Computed values

[r2SCAN+rVV10] α-cristobalite SiO2(101) with 4.9 single silanols per nm², band of the O-H stretch of OH bonded to Si (one mode per cell) at the reacting site before the step O-MoOCl3* + H → O-MoOCl2* + HCl (earlier: MoOCl4 binds at O-H and loses Cl as HCl), 1.6 nm² cell (remark: such values missed their lab check in r2SCAN+rVV10): harmonic wavenumber = 3810 cm-1, anharmonic wavenumber (Morse estimate) = 3624 cm-1, harmonic wavenumber with D in place of H = 2775 cm-1